Simulation summary

optB88-vdW//rev-vdW-DF2 gives bond scission in CH3CH* to give CH3* and CH* on the N-terminated ε-TaN(10-11) slab (remark: not checked against measurements) a reaction energy (each species adsorbed separately) of -0.71 eV.

rev-vdW-DF2 gives cleavage of hydrogen from surface-bound CH3C(CH2)OH, with CH3C(CH)OH and H both staying adsorbed, on CoSi2(111) terminated by silicon (remark: not checked against measurements) a reaction energy (each species adsorbed separately) of -0.23 eV.

optB88-vdW//r2SCAN+rVV10 predicts that the reaction Ru(tmm)(CO)3 → Ru(tmm)(CO)2* + CO* (Ru(tmm)(CO)3 = tricarbonyl(trimethylenemethane)ruthenium) at a full inhibitor layer of butylphosphonic acid (bound by BuPO3H2 → PC4H10O3* + ½ H2; 5.4 per nm²) on Cu (111), bare (1.48 nm² supercell) (remark: not checked against measurements; a product has no bond to the surface, and might desorb; a surface atom is drawn up, over an unknown barrier; the inhibitors move aside, over an unknown barrier) has a reaction energy (from the separated reactants to the adsorbed products) of 1.95 eV.

HSE06-D3(BJ)//r2SCAN+rVV10 gives the reaction SiH2* → SiH* + H* (decomposition of an adsorbed fragment; the group's H moves to a surface Si atom that is two bonds from its site) bridging the two atoms of one dimer (Si and Si) on otherwise clean Si(001)-2×1 with an in-plane strain of +3.0% (2.51 nm² surface cell) (remark: not checked against measurements; a bare dimer is flat rather than buckled in some state; on this stretched face a flat dimer may be lower; the path was followed in a higher electronic state) a reaction energy of 0.15 eV.

RPBE//r2SCAN+rVV10 predicts that the reaction Mo(MeCp)(CO)2(NO) → Mo(MeCp)(CO)2* + NO* (Mo(MeCp)(CO)2(NO) = dicarbonyl(methylcyclopentadienyl)(nitrosyl)molybdenum) on bare Ru(0001) (1.01 nm² cell) (remark: not checked against measurements) has a reaction energy (from the separated reactants to the adsorbed products) of -1.16 eV.

RPBE//rev-vdW-DF2 predicts that the reaction Cu(dmap)2* + H* → Cu(dmap)* + Hdmap* on Al-terminated θ-CuAl2(001) (Hdmap: 1-dimethylamino-2-propanol, dmap: 1-dimethylamino-2-propoxide) (remark: this method puts whole depositions too far uphill) has a reaction energy (each species adsorbed separately) of 0.04 eV.

rev-vdW-DF2 predicts that SiHF2* dissociation to SiHF* + F* at the (110) surface of molybdenum (remark: not checked against measurements) has a reaction energy (each species adsorbed separately) of -0.12 eV.

optB88-vdW//rev-vdW-DF2 predicts that the reaction Mo(NH)(CO)4* → Mo(CO)4* + NH* on Mo/N-terminated β-Mo2N(001) (remark: this method puts whole depositions too far uphill; a bond is so stretched that an adsorbate may be little more than its pieces; a ligand is bound by another atom than usual) has a reaction energy (each species adsorbed separately) of -0.13 eV.

RPBE//rev-vdW-DF2 gives the reaction SiF* + H* → HF* + Si* on Si-terminated C54-TiSi2(111) (remark: not checked against measurements; the surface itself rearranges) a reaction energy (each species adsorbed separately) of 1.02 eV.

rev-vdW-DF2 predicts that the dissociation step *Rh(C2H5)F → *RhF + *C2H5 on the (110) facet of RhAl terminated by both Al and Rh (remark: this method puts whole depositions too far uphill) has a reaction energy (each species adsorbed separately) of 0.68 eV.

RPBE//rev-vdW-DF2 predicts that the reaction Al(N(CH3)2)(CH3)* → Al(N(CH3)2)* + CH3* on Al-terminated γ-TiAl(110) (remark: this method puts whole depositions too far uphill) has a reaction energy (each species adsorbed separately) of 0.79 eV.

rev-vdW-DF2 predicts that CHCCHCO* dissociation to CCCHCO* + H* at the (0001) surface of cobalt (remark: not checked against measurements) has a reaction energy (each species adsorbed separately) of 0.34 eV.

r2SCAN+rVV10 predicts that the reaction O-H* + MoO2Cl2 → O-MoO2Cl* + HCl at a full inhibitor layer of bis(dimethylamino)dimethylsilane (bound by SiMe2(NMe2)2 + H* → SiC4H12N* + C2H7N; 2.3 per nm²) on hydroxylated m-ZrO2(-111) slab carrying 4.5 bridging OH per nm² (1.33 nm² supercell) (remark: not checked against measurements; other bonds change too; the reference layer relaxed to a lower form) has a reaction energy (from the separated reactants to the separated products) of 0.72 eV.

rev-vdW-DF2//r2SCAN+rVV10 gives the reaction BuSH → SBu* + H* (by S-H scission; BuSH = butanethiol) on a-HfO2 (6.7 OH/nm²) (1.19 nm² supercell) (remark: not checked against measurements; one patch of a glass that a learned potential made; the product is barely a minimum) a reaction energy (from the separated reactants to the adsorbed products) of -0.65 eV.

rev-vdW-DF2 predicts that the elementary step TiNI2* + H* → TiNI* + HI* on N/Ti-terminated TiN(100) (remark: this method puts whole depositions too far uphill) has a reaction energy (each species adsorbed separately) of 2.26 eV.

rev-vdW-DF2 gives CH3CHCH_ad → CH3CCH_ad + H_ad on PtSi (011) (Si-terminated, axes b < a < c) (remark: not checked against measurements) a reaction energy (each species adsorbed separately) of -0.05 eV.

r2SCAN+rVV10//rev-vdW-DF2 gives the dissociation step *AlH(CH3)2F → *AlH(CH3)F + *CH3 on the (110) facet of IrAl terminated by both Al and Ir (remark: this method puts whole depositions too far uphill; a bond is so stretched that an adsorbate may be little more than its pieces) a reaction energy (each species adsorbed separately) of -0.26 eV.

rev-vdW-DF2//r2SCAN+rVV10 gives the reaction OH* + EtOH → OEt* + H2O (EtOH = ethanol) on a-Al2O3 (7.2 OH/nm²) (1.11 nm² supercell) (remark: not checked against measurements; one patch of a glass that a learned potential made; the slab has a lower form) a reaction energy (from the separated reactants to the adsorbed products) of -0.46 eV, a reaction energy (from the separated reactants to the separated products) of -0.05 eV and a desorption energy of the gaseous product of 0.41 eV.

HSE06-D3(BJ)//r2SCAN+rVV10 predicts that the reaction O-H* + MoCl5 → O-MoCl4* + HCl at a full inhibitor layer of (dimethylamino)trimethylsilane (bound by SiMe3(NMe2) + H* → SiC3H9* + C2H7N; 2.8 per nm²) on amorphous SiO2 with 4.1 OH per nm² (1.45 nm² cell) (remark: not checked against measurements; one patch of a glass that a learned potential made; the separated products may be too high; the slab has a lower form) has a reaction energy (from the separated reactants to the separated products) of 0.48 eV.

r2SCAN on r2SCAN+rVV10 geometries gives the reaction Sr-O + H2O → Sr-OH + H-O of one molecule with one Sr-O bond in amorphous SrTiO3 (at one 2.59 Å bond picked as typical, with the attacked Sr bonded to 7 O, and the leaving O to 1 Ti and 3 Sr at angles of 89°, 97° and 110° to the bond) (remark: the same calculation in r2SCAN+rVV10 missed its lab check on reaction energies; a learned potential made the glass; other bonds change too; the search is unsure in glasses with a metal; the attacked bond doesn't fully break) a reaction energy (from the free gas and the empty glass, negative if favourable) of 0.27 eV.

HSE06-D3(BJ)//r2SCAN+rVV10 gives the reaction O-H* + HfCl4 → O-HfCl3* + HCl at a full inhibitor layer of (dimethylamino)trimethylsilane (bound by SiMe3(NMe2) + H* → SiC3H9* + C2H7N; 2.0 per nm²) on β-phase Si3N4(0001) covered by 6.0 OH and 6.0 NH per nm² (1.50 nm² supercell) (remark: not checked against measurements; the slab has a lower form) a reaction energy (from the separated reactants to the separated products) of 0.41 eV.

rev-vdW-DF2 gives the dissociation step *SiCl2SiCl3 → *SiCl3 + *SiCl2 on the (111) facet of NiSi terminated by both Ni and Si (remark: not checked against measurements) a reaction energy (each species adsorbed separately) of -0.80 eV.

RPBE//rev-vdW-DF2 predicts that the reaction Rh(cod)(Cp)* → Rh(cyclo[CCH2CH2CHCHCH2CH2CH])(Cp)* + H* on Rh(211) (cod: 1,5-cyclooctadiene) (remark: this method puts whole depositions too far uphill) has a reaction energy (each species adsorbed separately) of -1.81 eV.

r2SCAN+rVV10//rev-vdW-DF2 predicts that the dissociation of PF3* into PF2* and F* on Si-terminated hexagonal MoSi2(10-11) (remark: not checked against measurements; the surface itself rearranges) has a reaction energy (each species adsorbed separately) of -0.83 eV.